compound, symmetry, functional, volume [Å³/atom]
K2SnF6, Fm-3m, DFT (PBEsol), 17